HfO2 [Pca21], F on O's site next to La on Hf's site, charge -1, spin 1/2, on the O site with 3 Hf at a mean 2.10 Å, about C1 symmetry, nucleus: Hf with 7 O at 2.03 to 2.26 Å, 5.74 Å from the atom with the most spin; HSE06 (remark: hardly checked against measurements for such a metal; this charge is never the stable one; the electron may be partly the host's own; the orbital term is left out, and may be large; the isotropic part lacks core polarization); A_iso(¹⁷⁷Hf) 15.3 MHz; ¹⁷⁷Hf anisotropic hyperfine parameter b (A∥ = a + 2b) 0.41 MHz